Simulation summary

Within r²SCAN+rVV10, Hf<sub>0.25</sub>Zr<sub>0.75</sub>O<sub>2</sub> with the monoclinic P21/c structure, Ga acceptors on 12.5% of the cation sublattice, O-site vacancies (3.12%) providing charge compensation (cell and ions relaxed to zero stress, single Zr<sub>21</sub>Hf<sub>7</sub>Ga<sub>4</sub>O<sub>62</sub> SQS cell) is found to have a Z*(Ga), mean of 3.51 e, a Z*(Zr), mean of 5.20 e, a Z*(Hf), mean of 5.10 e and a Z*(O), mean of -2.56 e.